{"compound": "YSc2In3AlGaN8", "space_group": "Cm", "method": "DFT-LDA", "theoretical density [g/cm3]": 6.731, "mean nearest-neighbor separation [angstrom]": 2.198, "a [angstrom]": 20.70, "b-axis lattice constant [angstrom]": 3.185, "unit cell dimension c [angstrom]": 5.502, "β angle of the conventional unit cell [deg]": 95.28}
{"compound": "W2Mo2Te7Se", "system": "sheet", "method": "GGA-PBE", "N(E) within ~0.4 eV of E_F [states/eV per atom]": 0.249}